Calculated properties

At the PBEsol+DMFT level, Zn3MnO4 (Pmmm) shows a largest paramagnetic-state d-shell local moment at long times of 4.831 μB and a largest unscreened (instantaneous) d-shell local moment of 4.848 μB.